When Li4TiO4 (P-43m) is calculated with r2SCANh, the energy of formation is -2.52 eV per atom. When SnRu₂TeS₂ (P2₁, monoclinic) is calculated with PBE, the energy of formation is -0.38 eV per atom. We ran r2SCAN on Na₃AsF₆ (C2/m, monoclinic) and found that its energy of formation is -2.66 eV per atom. When TiIBr2 (Cmcm) is calculated with r2SCAN+D4, the energy of formation is -1.24 eV per atom. When α-MnS (Fm-3m) is calculated with r2SCAN+rVV10, the energy of formation is -1.09 eV per atom. Measurements on it find a formation enthalpy of -51.01 kcal/mol (α, 298 K, calorimetry). When KPbVO₄ (Ama2, orthorhombic) is calculated with r2SCAN, the energy of formation is -2.19 eV per atom. When KNiMnS₂ (P4/nmm, tetragonal) is calculated with r2SCAN, the energy of formation is -0.89 eV per atom. When CsInBr₃ (P2₁/c, monoclinic) is calculated with r2SCAN+rVV10, the energy of formation is -1.39 eV per atom. When Rb₂TlPBr₆ (Fm3̄m, cubic) is calculated with r2SCAN, the energy of formation is -1.10 eV per atom. When PO2Cl3 (Pc) is calculated with r2SCAN+D4, the energy of formation is -1.06 eV per atom. When CsFeGeO₄ (I4̄, tetragonal) is calculated with r2SCAN, the energy of formation is -1.81 eV per atom. We ran r2SCAN on ScIrSi (P6̄2m, hexagonal) and found that its energy of formation is -1.18 eV per atom.